Calculated properties

When the In_P defect in zinc-blende InP [F4̄3m] (charge 0, spin 1, about C3v symmetry, nucleus: In with 4 P at 2.55 to 2.56 Å, 6.48 Å from the atom with the most spin, mean of 6 alike) is calculated with r2SCAN on HSE06 geometries (remark: the isotropic part lacks core polarization; in a test radical the isotropic part was over 25% off the all-electron value), the Fermi contact hyperfine parameter a of ¹¹⁵In is 27.8 MHz and the axial hyperfine parameter b for indium-115 (with A∥ = a + 2b) is 3.86 MHz. When Ge_Ga–Fe_Ga in monoclinic Ga₂O₃ (charge 0, spin 2, on the Ga site with 4 O at a mean 1.84 Å and the Ga site with 6 O at a mean 2.00 Å, about C1 symmetry, nucleus: Ge with 4 O at 1.73 to 1.78 Å, part of the defect, 3.32 Å from the atom with the most spin) is calculated with DD-PBE0 on HSE06 geometries (remark: the isotropic part lacks core polarization), the a_iso(⁷³Ge) is -0.32 MHz and the anisotropic ⁷³Ge hyperfine coupling constant b (A∥ = a + 2b) is 0.06 MHz. When outward diffusion of B at the Al-terminated γ-TiAl(110) surface (indices of the four-atom cell, 1.5 B atoms/nm², from its most stable site 2.15 to 5 Å deep to that up to 2.15 Å deep) is calculated with r2SCAN+rVV10 on rescaled rev-vdW-DF2 geometries (remark: not checked against measurements; the slab may have a lower magnetic state; a whole plane shifted sideways, so it may depend on the slab's size), the overall energy barrier without zero-point correction is 2.15 eV. We ran optB88-vdW//rev-vdW-DF2 on the reaction HCOOH* → HCOO* + H* on Rh(111) precovered with 2.5 Me-amd per nm² (1.57 nm² cell, Me-amd: N,N'-dimethylacetamidinate) (remark: the same calculation in rev-vdW-DF2 missed its lab check on clean surfaces' barriers) and found that its Ea from the adsorbed reactant is 0.44 eV and its activation barrier for the back reaction starting from separately adsorbed products is 0.98 eV.